Compound  Theory  Ideal work of separation (unrelaxed) [J m-2]  Equilibrium interlayer distance d_eq [Å]  Contact work function [eV]  Change in vacuum level upon adsorption of the 2D material [eV]
W(111)–WSe2 monolayer interface  r2SCAN+rVV10  1.254  2.24  4.214  -0.053
Ti2CCl2–HfSe2 monolayer interface  r2SCAN+rVV10  0.240  3.386  4.626  0.387
W(110)–BiOI monolayer interface  r2SCAN+rVV10  0.825  2.652  5.003  -0.803
NiAl(110)–GaTe monolayer interface  r2SCAN+rVV10  0.518  2.729  4.880  -0.882
graphite–ZrS2 monolayer interface  r2SCAN+rVV10  0.309  3.358  4.349  0.963
monolayer SnO on Ga(010)  r2SCAN+rVV10  0.897  2.422  4.868  -1.032